First-principles data

Formula; Symmetry; Functional; Result
monoclinic ZrBr2Cl2; No. 13; r²SCAN+rVV10; "zirconium 4d occupation number per atom 2.5; bromine 4p occupation number per atom 5.3; normalized first moment of the occupied Br 4p projected density of states about the VBM -1.05 eV; chlorine 3p occupation number per atom 5.4; normalized first moment of the occupied Cl 3p projected density of states about the VBM -2.52 eV"
cubic GaRhZrMg; No. 216; r²SCAN; "gallium 4p occupation number per atom 2.7; barycentre of the filled part of the Ga 4p band referenced to the Fermi energy -2.86 eV"
tetragonal BiIn2Zn2; No. 127; r²SCAN; "bismuth 6s occupation number per atom 1.8; barycentre of the filled part of the Bi 6s band referenced to the Fermi energy -10.78 eV; bismuth 6p occupation number per atom 3.4; barycentre of the filled part of the Bi 6p band referenced to the Fermi energy -3.06 eV"
orthorhombic PtAc2O4; No. 64; r²SCAN; "platinum 5d occupation number per atom 8.3; normalized first moment of the occupied Pt 5d projected density of states about the VBM -2.51 eV; actinium 6d occupation number per atom 1.1; normalized first moment of the occupied Ac 6d projected density of states about the VBM -2.58 eV; actinium 5f occupation number per atom 0.4; normalized first moment of the occupied Ac 5f projected density of states about the VBM -1.99 eV"
monoclinic W2CrNaO8; No. 13; r²SCAN+U; "chromium 3d occupation number per atom 4.0; normalized first moment of the occupied Cr 3d projected density of states about the VBM -2.11 eV; tungsten 5d occupation number per atom 3.0; normalized first moment of the occupied W 5d projected density of states about the VBM -4.73 eV; oxygen 2p occupation number per atom 4.9; normalized first moment of the occupied O 2p projected density of states about the VBM -3.18 eV"
tetragonal GaHg2CuS4; No. 82; r²SCAN; "gallium 4p occupation number per atom 1.7; sulfur 3p occupation number per atom 4.9; normalized first moment of the occupied S 3p projected density of states about the VBM -3.60 eV"
tetragonal Sn2SrSb; No. 123; r²SCAN+rVV10; "tin 5s occupation number per atom 1.7; barycentre of the filled part of the Sn 5s band referenced to the Fermi energy -6.83 eV; tin 5p occupation number per atom 2.6; barycentre of the filled part of the Sn 5p band referenced to the Fermi energy -2.73 eV; antimony 5s occupation number per atom 1.8; barycentre of the filled part of the Sb 5s band referenced to the Fermi energy -9.19 eV"
CaTi2O(PO4)2; Pnma; r²SCAN+U; "titanium 3d occupation number per atom 2.1; normalized first moment of the occupied Ti 3d projected density of states about the VBM -3.64 eV; phosphorus 3p occupation number per atom 1.0; normalized first moment of the occupied P 3p projected density of states about the VBM -8.12 eV; oxygen 2p occupation number per atom 5.1; normalized first moment of the occupied O 2p projected density of states about the VBM -5.71 eV"
trigonal IrMgBiO6; No. 163; r²SCAN; "bismuth 6s occupation number per atom 1.3; normalized first moment of the occupied Bi 6s projected density of states about the VBM -8.88 eV; bismuth 6p occupation number per atom 1.1; normalized first moment of the occupied Bi 6p projected density of states about the VBM -4.86 eV; iridium 5d occupation number per atom 6.2; normalized first moment of the occupied Ir 5d projected density of states about the VBM -4.64 eV"
orthorhombic Ag2RbAsS4; No. 23; r²SCAN+rVV10; "arsenic 4p occupation number per atom 2.7; sulfur 3p occupation number per atom 4.7; normalized first moment of the occupied S 3p projected density of states about the VBM -3.42 eV"
cubic Zn4RhSc; No. 216; r²SCAN; "scandium 3d occupation number per atom 2.2; normalized first moment of the occupied Sc 3d projected density of states about the VBM -2.45 eV; rhodium 4d occupation number per atom 8.6; normalized first moment of the occupied Rh 4d projected density of states about the VBM -2.53 eV; zinc 3d occupation number per atom 10; normalized first moment of the occupied Zn 3d projected density of states about the VBM -8.04 eV"
tetragonal SnGa3Cu4Ca2; No. 115; r²SCAN; "copper 3d occupation number per atom 9.7; barycentre of the filled part of the Cu 3d band referenced to the Fermi energy -3.36 eV; gallium 4s occupation number per atom 1.4; barycentre of the filled part of the Ga 4s band referenced to the Fermi energy -6.39 eV; gallium 4p occupation number per atom 2.8; barycentre of the filled part of the Ga 4p band referenced to the Fermi energy -2.61 eV"